compound, space group, case, theory, result
Pt3Cu2Al3, P4mm, "neutral Al-on-Cu antisite (next to 8 Al and 4 Pt), supercell of 32 atoms", TM, average DOS within approximately ±0.4 eV of the Fermi level 0.376 states/eV per atom
SrPtGa3, C2/c, "substitutional Li on the Ga site (5-fold site), sublattice concentration 1/18", DFT (PBEsol), average DOS within approximately ±0.4 eV of the Fermi level 0.366 states/eV per atom
BaHfAs2, P63/mmc, "neutral Hf interstitial, 32-atom cell", DFT (r2SCAN), average DOS within approximately ±0.4 eV of the Fermi level 0.274 states/eV per atom
SrCaCu2As2, P-3m1, "neutral vacant Cu site, supercell of 24 atoms", DFT (PBEsol), average DOS within approximately ±0.4 eV of the Fermi level 0.156 states/eV per atom
CrSnO2, P6_3/mmc, "neutral Sn-on-Cr antisite, supercell of 32 atoms", r²SCAN+rVV10, average DOS within approximately ±0.4 eV of the Fermi level 0.117 states/eV per atom; spin polarization near E_F 3.99 %; net μ_spin per cell 20.86 Bohr magnetons; highest spin magnetic moment among all atomic sites 2.619 Bohr magnetons
HfNi6Sb, P4/mmm, "neutral vacant Ni site (next to 8 Ni and 4 Sb), supercell of 32 atoms", DFT (PBEsol), average DOS within approximately ±0.4 eV of the Fermi level 0.560 states/eV per atom
ScNb2O6, P2_1/c, -, DFT (PBEsol), average DOS within approximately ±0.4 eV of the Fermi level 0.383 states/eV per atom; Hill shear modulus 89.95 GPa; Hill-averaged Young's modulus 235.5 GPa; polycrystalline Poisson's ratio ν (Hill average) 0.309; polycrystalline longitudinal sound velocity 7.950 km/s; polycrystalline transverse sound velocity 4.181 km/s
HfNbNiGe2, C2/m, "substitutional Pt on the Ni site, sublattice concentration 1/6", DFT (r2SCAN), average DOS within approximately ±0.4 eV of the Fermi level 0.469 states/eV per atom
Ag2La4HgSn, Pmmm, "substitutional Sb on the Sn site, sublattice concentration 1/4", DFT (r2SCAN), average DOS within approximately ±0.4 eV of the Fermi level 0.902 states/eV per atom
AuAg2Sn, P4/mmm, "neutral Au-on-Ag antisite, supercell of 32 atoms", DFT (r2SCAN), average DOS within approximately ±0.4 eV of the Fermi level 0.294 states/eV per atom
W2C, Pbcn, "P substituting for C, 25% P", r²SCAN-L, average DOS within approximately ±0.4 eV of the Fermi level 0.509 states/eV per atom
Y5RuIn4, P4/mmm, "neutral vacant Y site (site 2 of 3), supercell of 40 atoms", DFT (r2SCAN), average DOS within approximately ±0.4 eV of the Fermi level 0.549 states/eV per atom
Ta2W3S10, Cm, -, HSE06+D3(BJ), average DOS within approximately ±0.4 eV of the Fermi level 0.225 states/eV per atom
C15 TaV2, Fd-3m, -, revTPSS, average DOS within approximately ±0.4 eV of the Fermi level 1.383 states/eV per atom
Ga2NAs, Cm, "neutral vacant Ga site (next to 2 N), supercell of 32 atoms", DFT (r2SCAN), average DOS within approximately ±0.4 eV of the Fermi level 0.137 states/eV per atom
Ru2Al3, Fmmm, -, r²SCAN-L, average DOS within approximately ±0.4 eV of the Fermi level 0.330 states/eV per atom